Cu2As2O2SSe [P4mm, no. 99] by rev-vdW-DF2 => mean density of states in a window of roughly ±0.2 eV centred on E_F 0.147 states/eV per atom
ZnNiN [P4/mmm, no. 123] by r2SCAN meta-GGA (remark: doubtful: the average over energy may be far from the value at the Fermi level itself, and can even change the other way) => mean density of states in a window of roughly ±0.2 eV centred on E_F 0.727 states/eV per atom
Ta6IrRh [Pm-3, no. 200] by r2SCAN+SOC => mean density of states in a window of roughly ±0.2 eV centred on E_F 0.392 states/eV per atom
Nb2CSe2 [R-3m, no. 166], starting from the R-3m structure by rVV10 => mean density of states in a window of roughly ±0.2 eV centred on E_F 0.236 states/eV per atom, G_Hill 37.21 GPa, E_Hill 94.46 GPa, structural energy difference relative to the P-3m1 form 2.69 meV atom⁻¹, Voigt-Reuss-Hill Poisson ratio ν_VRH 0.269
Pt4SiGe3 [Pm], +1% biaxial strain in the (100) plane by r2SCAN meta-GGA => mean density of states in a window of roughly ±0.2 eV centred on E_F 0.245 states/eV per atom, strain-induced change in total energy 2.272 meV atom⁻¹, mean in-plane normal stress in the tension-positive convention 2.160 GPa
Ti2Co [I4/mmm, no. 139], +2.4% uniaxial deformation along [110], cell otherwise fixed by HSE03 => mean density of states in a window of roughly ±0.2 eV centred on E_F 0.622 states/eV per atom, degree of spin polarisation around E_F 15.39 %, highest spin magnetic moment among all atomic sites 1.698 Bohr magnetons, strain-induced change in total energy 6.276 meV atom⁻¹, longitudinal stress in uniaxial tension (+) or compression (−) 5.397 GPa
Ni4SnSb [P4mm, no. 99] by r2SCAN+rVV10 => mean density of states in a window of roughly ±0.2 eV centred on E_F 0.644 states/eV per atom
Ca2TaSnO6 [R3, no. 146] by HSE06 hybrid DFT => mean density of states in a window of roughly ±0.2 eV centred on E_F 0.259 states/eV per atom